First-principles data

Within r2SCAN, O5Sc2Sr2 (space group P4/mmm) is found to have a unit-cell parameter a of 4.083 angstrom, a cell parameter along the c axis of 7.846 angstrom, a mass per unit volume of 4.381 g/cc and a mean distance to the closest neighbouring atom of 2.184 angstrom.